r2SCAN gives tetragonal Zn₂Pd₂Y (space group I4/mmm, No. 139) an absorption of a small sphere in water (400 to 700 nm) of 27 μm²/μm³ and an absorption of a small sphere in water (700 to 1350 nm) of 3.3 μm²/μm³.